With harmonic transition-state theory on optB88-vdW//rev-vdW-DF2, we obtain for NH$_2$NH(ads) → NHNH(ads) + H(ads) on Ru(0001) at an O precoverage of 11.8 nm⁻² (1.02 nm² surface supercell) (remark: the same calculation in rev-vdW-DF2 missed its lab check on clean surfaces' barriers) a log10 of the rate constant of the forward reaction in s⁻¹ at 200 °C of -2.7, a log10 of the rate constant of the forward reaction in s⁻¹ at 300 °C of 0.1, a log10 of the rate constant of the forward reaction in s⁻¹ at 400 °C of 2.0 and a 300 °C reverse rate constant per site at unit coverages, log10(k/s⁻¹) of 7.4.